| Formula | Symmetry | System | Method | Remark | Result |
|---|---|---|---|---|---|
| CuAu-I ordered InGaAs2 | P-4m2 | Te on As's site next to a vacancy of As, In and Ga in alternate (001) planes (the real alloy is mostly random), charge 0 | r²SCAN | such values missed their lab check, which had only other elements; one k-point can split like atoms by about 0.3 eV | initial-state shift in In 3d core-electron binding energy (ΔCEBE) from its perfect-crystal value, for a single atom 1.1 Å from the defect center 0.28 eV; initial-state shift in In 3d core-electron binding energy (ΔCEBE) from its perfect-crystal value, for a single atom 2.9 Å from the defect center 0.01 eV; initial-state shift in Ga 2p core-electron binding energy (ΔCEBE) from its perfect-crystal value, for a single atom 3.7 Å from the defect center -0.48 eV; initial-state shift in Ga 2p core-electron binding energy (ΔCEBE) from its perfect-crystal value, for a single atom 3.8 Å from the defect center 0.50 eV; initial-state shift in In 3d core-electron binding energy (ΔCEBE) from its perfect-crystal value, for a single atom 4.0 Å from the defect center 0.21 eV; initial-state shift in Ga 2p core-electron binding energy (ΔCEBE) from its perfect-crystal value, for a single atom 4.0 Å from the defect center 0.08 eV |
| indium monophosphide | - | (C_P–Sn_In) defect complex, charge state 0 | r²SCAN | such values missed their lab check, which had only other elements; one k-point can split like atoms by about 0.3 eV | initial-state EB(defective) − EB(pristine) for In 3d, averaged over 3 atoms 2.8 Å from the defect center -0.08 eV; initial-state EB(defective) − EB(pristine) for P 2p, averaged over 3 atoms 3.2 Å from the defect center 0.29 eV; initial-state EB(defective) − EB(pristine) for P 2p, averaged over 6 atoms 4.3 Å from the defect center -0.06 eV; initial-state EB(defective) − EB(pristine) for P 2p, averaged over 2 atoms 5.1 Å from the defect center -0.07 eV; initial-state EB(defective) − EB(pristine) for In 3d, averaged over 3 atoms 5.3 Å from the defect center 0.14 eV; initial-state EB(defective) − EB(pristine) for In 3d, averaged over 2 atoms 5.9 Å from the defect center -0.09 eV |